First-principles data

H-terminated Si(100)-(2×1) (one H per dimer atom), band of the skeletal bend at B bonded to two Cl and Si (mixed with the skeletal bend at Si bonded to B and three Si; motion of the slab's own bonds; one mode per cell) at the reacting site after the step Si-H* + BCl3 → Si-BCl2* + HCl, cell area 1.2 nm² / r2SCAN+rVV10 (remark: not checked against measurements; this method's intensities are noisy on Si and Ge, and weak ones by twofold or more; the product may have lower forms; less sure, as it couples to atoms that were held) / infrared intensity (per cell, field normal to the surface): 0.1 km/mol